Computed values

compound	symmetry	theory	formation energy from the elements [eV/atom]
In2PBi	I-42d	HSE	-0.16